* cubic FePd2Pt (space group Fm-3m, no. 225), at 2 GPa: DFT-PBE electronic density of states near the Fermi level (within about 0.2 eV) 0.758 states/eV per atom, average electron speed at the Fermi level 3.057 10⁵ m/s, spin polarization P close to the Fermi level -25.02 %, largest on-site spin moment 3.345 μ_B
* cubic perovskite MoO3Pb, at 2 GPa: DFT (LDA) electronic density of states near the Fermi level (within about 0.2 eV) 0.397 states/eV per atom
* rhombohedral Fe2NiPt (space group R-3m, no. 166): vdW-DF-cx electronic density of states near the Fermi level (within about 0.2 eV) 0.883 states/eV per atom, average electron speed at the Fermi level 3.527 10⁵ m/s, spin polarization P close to the Fermi level -60.43 %, largest on-site spin moment 2.690 μ_B
* ZrZn2Al (space group P4/mmm): DFT-PBE electronic density of states near the Fermi level (within about 0.2 eV) 0.327 states/eV per atom, average electron speed at the Fermi level 6.093 10⁵ m/s, G_Hill 67.39 GPa, isotropic Young's modulus in the Voigt–Reuss–Hill (VRH) scheme 164.7 GPa, elastic stiffness coefficient c11 174.8 GPa, elastic stiffness coefficient c12 65.95 GPa
* Co3Pd2 (space group C2/m): DFT-PBEsol electronic density of states near the Fermi level (within about 0.2 eV) 0.949 states/eV per atom, spin polarization P close to the Fermi level -71.39 %, largest on-site spin moment 1.815 μ_B
* monoclinic AlLi2NiO4 (space group C2/m, no. 12), +1.5% biaxial strain in the (001) plane: DFT-PBEsol electronic density of states near the Fermi level (within about 0.2 eV) 0.211 states/eV per atom, spin polarization P close to the Fermi level 99.88 %, largest on-site spin moment 0.733 μ_B, total energy per atom referenced to zero strain 2.571 meV/atom, average in-plane normal stress (+ tensile, − compressive) 3.805 GPa
* tetragonal NbO6PbSr2 (space group P4/mmm, no. 123): DFT-PBE electronic density of states near the Fermi level (within about 0.2 eV) 0.060 states/eV per atom
* trigonal FeIr3Ni2 (space group P3m1, no. 156): DFT-r2SCAN electronic density of states near the Fermi level (within about 0.2 eV) 1.370 states/eV per atom
* NbSSe (space group R3m): PBE+D3(BJ) electronic density of states near the Fermi level (within about 0.2 eV) 0.887 states/eV per atom, average electron speed at the Fermi level 2.315 10⁵ m/s
* orthorhombic AuPdSn8 (space group C222, no. 21), -1.6% uniaxial strain along [010]: DFT-PBE electronic density of states near the Fermi level (within about 0.2 eV) 0.361 states/eV per atom
* hexagonal PtZr3 (space group P63/mmc, no. 194): DFT-PBEsol electronic density of states near the Fermi level (within about 0.2 eV) 1.080 states/eV per atom
* MgCuBi (space group F-43m), on the lattice of MgCuSn: PW91 electronic density of states near the Fermi level (within about 0.2 eV) 0.172 states/eV per atom, average electron speed at the Fermi level 8.008 10⁵ m/s